According to r2SCAN, the (10-11) facet of Fe2Co2Ge (space group #166) has a work function of 4.47 eV.